Q: What does r²SCAN give for the Pd-Bi compound Pd<sub>5</sub>Bi<sub>4</sub> in Pmm2, No. 25?
A: The formation energy is -0.25 eV/atom.

Q: What does r²SCAN give for sodium copper manganese sulfide (NaCuMnS<sub>2</sub>) in P3m1, No. 156?
A: The formation energy is -0.96 eV/atom.

Task: estimate the GGA-PBE result for lithium silicide (Li<sub>3</sub>Si) in C2/m, No. 12.
Answer: formation energy -0.17 eV/atom

Q: What does r2SCAN+U give for MnFe(BO<sub>3</sub>)(CO<sub>3</sub>) in P2/c, No. 13?
A: The formation energy is -2.00 eV/atom.

Task: estimate the r²SCAN result for PbFCl-type samarium oxychloride.
Answer: formation energy -3.42 eV/atom
As measured, SmOCl (P4/nmm) has a formation enthalpy of -992 kJ/mol (298 K).

Q: What does r²SCAN give for tantalum iron germanide (Ta<sub>4</sub>FeGe) in P4/mcc, No. 124?
A: The formation energy is -0.20 eV/atom.

Task: estimate the r²SCAN result for SrZn(CO<sub>3</sub>)<sub>2</sub> in R-3, No. 148.
Answer: formation energy -2.00 eV/atom

Task: estimate the rev-vdW-DF2 result for thallium antimony telluride (TlSbTe<sub>2</sub>) in R-3m, No. 166.
Answer: formation energy -0.21 eV/atom

Task: estimate the r2SCAN+U result for NiBaO2 in Fdd2, no. 43.
Answer: formation energy -1.89 eV/atom

Q: What does r²SCAN give for uranium nickel antimonide (UNiSb<sub>2</sub>) in P4/nmm, No. 129?
A: The formation energy is -0.54 eV/atom.

Q: What does r²SCAN give for copper gold vanadium sulfide (Cu<sub>2</sub>AuVS<sub>4</sub>) in P-42m, No. 111?
A: The formation energy is -0.59 eV/atom.

Task: estimate the r2SCAN+rVV10 result for O3-NaRuO<sub>2</sub>.
Answer: formation energy -1.33 eV/atom

Task: estimate the r²SCAN result for In<sub>2</sub>TiTeO<sub>8</sub> in P2, No. 3.
Answer: formation energy -2.00 eV/atom

Task: estimate the r²SCAN result for calcium yttrium titanium oxide (CaYTi<sub>2</sub>O<sub>6</sub>) in Imm2, No. 44.
Answer: formation energy -3.48 eV/atom

Task: estimate the r²SCAN result for lutetium platinum silicide (Lu<sub>2</sub>Pt<sub>3</sub>Si<sub>5</sub>) in Ibam, No. 72.
Answer: formation energy -0.94 eV/atom

Q: What does r2SCAN+rVV10 give for H5P3O10 in P1 (no spin)?
A: The formation energy is -1.78 eV/atom.